monoclinic AuPdTa5V [Pm], superlattice with 2/2 periodicity; PBEsol; E_form: -0.11 eV/atom
Mg2Ag3In [P-3m1]; r²SCAN+SOC; density of states within about 0.4 eV of the Fermi energy: 0.214 states/eV per atom
monoclinic Ca6S5 [C2/m]; PBEsol (remark: doubtful: the gap is so narrow that the bands may be inverted); hole conductivity effective mass (directional harmonic mean): 1.902 m_e
hexagonal B2GePTi4 [P-6m2]; PBEsol+DMFT; highest long-lived on-site d-electron moment in the paramagnetic (PM) phase: 0.097 μ_B; maximum equal-time d-shell moment: 1.557 μ_B; effective mass enhancement: 1.094